Calculated properties

Cr3Ge (Pm-3n) / HSE06 / density of states within about 0.2 eV of the Fermi level: 0.462 states/eV per atom
tetragonal Mg3LaZr2 (P4/mmm, #123) / SevenNet-l3i5 (machine-learned potential) / bulk modulus: 55 GPa
MoP2 (Pa-3) / HSE06 (remark: doubtful: it includes the strain energy of another functional's geometry) / formation energy: 0.12 eV/atom
monoclinic Ti2PdNiSi4 (Pm, #6) / rev-vdW-DF2 (remark: doubtful: it includes the strain energy of another functional's geometry) / formation energy: -0.51 eV/atom
orthorhombic IF5 (Cmc21, #36) / HSE06+D3 (remark: doubtful: two programs disagree under rev-vdW-DF2) / hole mass (harmonic mean over directions): 1.934 m_e
tetragonal Y2Co4Si3P (P4mm, #99), spins alternating (001) planes / PBEsol / density: 6.288 g/cm³ / mean distance to the nearest neighbour: 2.379 Å
rhombohedral ScBi2Te4 (R-3m, #166) / LDA / density of states within about 0.2 eV of the Fermi level: 0.638 states/eV per atom
orthorhombic IrNi5 (Cmmm, #65) / PET-OMat-S (machine-learned potential) / shear modulus (Hill average): 94.76 GPa / Young's modulus (Hill average): 247.7 GPa / Poisson's ratio (Hill average): 0.307 / longitudinal speed of sound in a polycrystal: 5.396 km/s / transverse speed of sound in a polycrystal: 2.847 km/s / elastic Debye temperature: 419.9 K